Simulation summary

[r²SCAN+rVV10] CH3-terminated amorphous SiO2 (4.1 Si-CH3 nm⁻²), surface C atom (bonded to 3 H; 1.3 Å below the adsorbate-free surface's top heavy atom) beside reacted atomic Cl (bonded to the surface, from which CH3 came loose), at a coverage of 0.69/nm² (remark: one small patch, and a learned potential made the glass; other products may be lower): bond length C-H = 1.08 Å